Computed values

Formula & Symmetry & Functional & Result \\
\hline
ScBiSe & P4/nmm & r2SCAN+rVV10 & V_zz(Bi) -60.7 ×10²¹ V/m²; EFG asymmetry (Bi) 0.00; magnitude of C_Q(Bi) 620 MHz; highest ν_NQR(Bi) 103 MHz; V_zz(Sc) -1.05 ×10²¹ V/m²; EFG asymmetry (Sc) 0.00 \\
InV3Sb5 & P6/mmm & r2SCAN+rVV10 & reflectivity (450 nm) 50 %; reflectivity (550 nm) 46 %; reflectivity (633 nm) 50 %; reflectivity (650 nm) 51 % \\
CoTa4Ge & P4/mcc & DFT-r2SCAN & magnitude of C_Q(Co) 50.7 MHz; highest ν_NQR(Co) 10.9 MHz; V_zz(Ge) 10.8 ×10²¹ V/m²; EFG asymmetry (Ge) 0.00; magnitude of C_Q(Ge) 51.1 MHz; highest ν_NQR(Ge) 8.52 MHz \\
Ta2SeS2 & P2_1/m & DFT-HSE06 & computed energy gap including spin-orbit interaction 0.00 eV \\